Simulation summary

We ran EAM (force field) on ordered W₀.₅Mo₀.₅ (space group P2₁/m) and found that its total-energy difference E − E_Cmmm is -0.75 meV/atom.

When Pt₃Cu (space group I4/mmm) is calculated with MACE-MPA-0 (machine-learned potential), the total-energy difference E − E_Cmmm is 32.16 meV/atom.

We ran LDA on TiIr (space group P4/mmm) (remark: doubtful: it includes the strain energy of another functional's geometry) and found that its total-energy difference E − E_Cmmm is 19.02 meV/atom.

When tantalum pentoxide (space group Pbam) is calculated with r²SCAN0 (remark: doubtful: it includes the strain energy of another functional's geometry), the total-energy difference E − E_Cmmm is 110.7 meV/atom.